Calculated properties

At the HSE06 hybrid DFT level, Au3Cl4Cu (I-42m) shows a calculated lowest direct band-gap energy E_dir of 0.931 eV and a hole effective mass (harmonic mean over directions) of 0.693 m₀.
At the HSE06 hybrid DFT level, hafnium zirconate (Cmmm) (+1% biaxial strain in the (100) plane) shows a calculated lowest direct band-gap energy E_dir of 5.154 eV.
According to TPSSh, AlAsGaSb (P3m1) (at 8 GPa) has a calculated lowest direct band-gap energy E_dir of 1.199 eV.
According to PBE0, GeLi2SSe3Sn (Cm) (+1.6% biaxial strain in the (100) plane, other dimensions held) has a calculated lowest direct band-gap energy E_dir of 3.007 eV.
At the DFT (PBEsol) level, CdMgSe2 (P-4m2) (-2.4% biaxial strain in the (001) plane) shows a calculated lowest direct band-gap energy E_dir of 1.379 eV.
At the HSE06 hybrid DFT level, GeSi2 (Imm2) shows a calculated lowest direct band-gap energy E_dir of 1.620 eV.
According to optB88-vdW, Cl4PbSr (P4/mmm) (on the lattice of BaPbCl4) has a calculated lowest direct band-gap energy E_dir of 3.694 eV.
At the PBE0 level, zinc silicon nitride (R3m) (at 15 GPa) shows a calculated lowest direct band-gap energy E_dir of 3.199 eV.
At the r2SCAN+D4 level, CdSe3TeZn3 (P3m1) (+1.5% uniaxial strain along [11-20]) shows a calculated lowest direct band-gap energy E_dir of 0.243 eV.
At the HISS level, cadmium monoxide (I4/m) shows a calculated lowest direct band-gap energy E_dir of 2.373 eV. As measured, CdO (Fm-3m) has a smallest direct gap of 2.22 eV (polycrystal, optical, degenerate n-type, annealed at 800 C, Burstein-shifted, photocurrent spectroscopy).
At the HSE06 hybrid DFT level, PbS2 (I4/mcm) (+3.6% uniaxial strain along [100], other dimensions held) shows a calculated lowest direct band-gap energy E_dir of 1.357 eV, an energy relative to the unstrained structure of 7.150 meV per atom and a uniaxial tensile stress (negative in compression) of 2.563 GPa.
According to vdW-DF-C09, CaHf2O7Zr (C2) (+2% biaxial strain in the (001) plane) has a calculated lowest direct band-gap energy E_dir of 4.587 eV.
At the TASK level, magnesium metasilicate (R32) shows a calculated lowest direct band-gap energy E_dir of 7.809 eV. When MgSiO3 (enstatite, Pbca) is measured, the band gap is 8.8 eV (300 K, normal-incidence specular reflectance).
According to HISS, Al7As5P2 (R3m) (on the lattice of Ga7P2As5) has a calculated lowest direct band-gap energy E_dir of 3.372 eV.
At the M05-2X level, GaO5SrTa (C2/c) shows a calculated lowest direct band-gap energy E_dir of 8.791 eV.
At the r2SCAN+rVV10 level, AgAlO4Si (I-4) shows a calculated lowest direct band-gap energy E_dir of 3.154 eV.
According to HSE06 hybrid DFT, CdCsNaS2 (I-4m2) has a calculated lowest direct band-gap energy E_dir of 2.786 eV.
According to r2SCAN meta-GGA, Ca2O3Sr (P-3m1) has a calculated lowest direct band-gap energy E_dir of 4.203 eV.
At the GW (G0W0@PBE) level, F6HgMgNa2 (R3) (-1% uniaxial strain along [1-100]) shows a calculated lowest direct band-gap energy E_dir of 6.101 eV.
According to HISS+SOC, Te2As2S (R-3m) has a calculated lowest direct band-gap energy E_dir of 0.973 eV.
At the DFT-LDA level, Ag4Au2NbS8Ta (P-4m2) (-3% biaxial strain in the (001) plane) shows a calculated lowest direct band-gap energy E_dir of 1.333 eV.
At the HSE06 hybrid DFT level, AlAs5Ga4 (R3m) shows a calculated lowest direct band-gap energy E_dir of 1.539 eV. Measurements on Al0.2Ga0.8As (alloy, F-43m) find a band gap of 1.76 eV (film, low temperature, -400 mV bias, photocurrent onset).
According to HSE06 hybrid DFT, CsScTe2 (R-3m) has a calculated lowest direct band-gap energy E_dir of 2.199 eV.
According to DFT (PBEsol), AlInO6SnSr (R3) (-2% biaxial strain in the (11-20) plane) has a calculated lowest direct band-gap energy E_dir of 3.025 eV.